Tm5In3 (P63/mcm) | r²SCAN | nearest-neighbour Tm–In distance 3.11 Å
Ta2WCu (P4/mmm) | r²SCAN | nearest-neighbour Ta–Cu distance 2.74 Å | nearest-neighbour Ta–W distance 2.76 Å